Simulation summary

## trigonal In$_{3}$Ga$_{3}$N$_{5}$As [P3m1]
r2SCAN results
theoretical energy band gap: 0.00 eV

## rhombohedral Nb$_{2}$V$_{3}$Mo$_{2}$ [R-3m]
HSE06 results
remark: doubtful: this method may have relaxed the cell to another structure than the given one
formation energy per atom: -0.03 eV per atom

## tetragonal TiFe$_{3}$Ga$_{2}$ [P4/mmm]
PET-OMat-S (machine-learned potential) results
lowest zone-centre optic mode frequency (negative when imaginary): 115.0 1/cm

## orthorhombic FrCsMnF$_{5}$ [Pmmm]
r2SCAN+rVV10 results
maximum spin magnetic moment on a single atom: 3.406 μB

## tetragonal V$_{2}$GaS$_{4}$ [I4$_{1}$/amd], [110] axis strained uniaxially by +2%
r2SCAN results
average volume per atom: 18.4 A^3/atom

## monoclinic C$_{6}$H$_{9}$N$_{3}$S$_{2}$ [P2$_{1}$], (001) in-plane biaxial strain of +3%, no out-of-plane cell relaxation
rVV10 results
average electron effective mass: 1.94 m0

## tetragonal Fe$_{5}$Co$_{3}$PtNi [P4mm]
MACE-MPA-0 (machine-learned potential) results
remark: doubtful: it relaxed to a cell whose proportions differ from the given one's by over 8%
shear modulus (VRH average): 61.54 GPa
Young's modulus (Voigt–Reuss–Hill average): 166.8 GPa
second-order elastic constant C$_{11}$: 240.8 GPa
second-order elastic constant C$_{12}$: 146.2 GPa
second-order elastic constant C$_{13}$: 186.9 GPa
second-order elastic constant C$_{33}$: 216.0 GPa

## tetragonal CrPt$_{2}$Zn [P4/mmm]
PBEsol results
net magnetization: 0.00 μ_B/atom

## rhombohedral PbBi$_{3}$Fe$_{3}$TiO$_{12}$ [R3]
PBEsol results
net magnetization: 0.55 μ_B/atom

## orthorhombic Cr$_{3}$C$_{2}$ [Cmcm]
HSE06 results
density of states within about 0.2 eV of the Fermi energy: 0.406 states/eV per atom

## VSnS2Se2 [Pm], +1.5% biaxial strain in the (100) plane
rev-vdW-DF2 results
maximum first-shell Se–neighbour separation r$_{max}$: 2.698 angstrom
strain along the (100) plane normal: -1.613 %

## orthorhombic CsCN [Pmmn]
HSE06 results
average electron effective mass: 0.91 m0

## tetragonal Mg$_{4}$MnSTe$_{4}$ [I-4]
LAK results
remark: doubtful
orientationally averaged effective hole mass (harmonic average): 0.657 m0

## Ca3HfSnO7 [I4mm]
MS-PBEl results
remark: doubtful: it includes the strain energy of another functional's geometry
formation energy per atom: -2.69 eV per atom

## Ba2MgN6C6O6 [R-3]
HSE06+BSE results
binding energy E$_{bind}$ of the lowest momentum-direct exciton: 1.751 eV
spectral position of the lowest-energy bright exciton: 4.179 eV
real part of the complex refractive index at 589 nm with excitonic effects: 1.929

## tetragonal Ru$_{2}$PtAl$_{3}$ [P4/mmm]
LDA results
theoretical energy band gap: 0.00 eV

## trigonal HfSn$_{4}$Se$_{10}$ [P-3m1]
rev-vdW-DF2 results
formation energy per atom: -0.54 eV per atom

## trigonal KRuAlH$_{6}$ [P312]
PBEsol results
formation energy per atom: -0.28 eV per atom

## orthorhombic AuGa [Pnma]
r2SCAN results
bulk elastic modulus: 101 GPa

## monoclinic Au$_{6}$In$_{2}$Ag [C2/m]
LDA results
theoretical energy band gap: 0.00 eV

## tetragonal CaCrRh$_{2}$ [P4/mmm], under 12 GPa
LDA results
theoretical energy band gap: 0.00 eV

## tetragonal Y$_{3}$Pd$_{2}$Mg [P4/mmm]
r2SCAN results
formation energy per atom: -0.64 eV per atom

## orthorhombic NbVNi$_{4}$ [Pmmn]
vdW-DF-cx results
remark: doubtful: it includes the strain energy of another functional's geometry
formation energy per atom: -0.26 eV per atom

## orthorhombic CdMnSSe [Pmm2]
PBEsol+DMFT results
long-time d-shell moment in the paramagnet (maximum over sites): 4.780 μB
largest equal-time local magnetic moment of any d shell: 4.802 μB